First-principles data

Crystal, System, Method, Remark, Axial hyperfine parameter b of ⁹¹Zr (defined by A∥ = a + 2b) [MHz]
m-zirconium oxide, "(Si_{Zr} + O_{i}) complex, charge -1, spin 1/2, about C1 symmetry, nucleus: Zr with 7 O at 2.08 to 2.21 Å, 3.28 Å from the atom with the most spin", DD-PBE0 on HSE06 geometries, this charge is never the stable one; the isotropic part lacks core polarization, -0.75